First-principles data

HSE06 predicts that Sc₂Se₃ (scandium(III) selenide) (No. 70) (-1.5% strain applied along the [001] axis) has a calculated electronic band gap of 1.37 eV. In the lab, unstrained Sc2Se3 (Fddd) shows a band gap of 2.13 eV.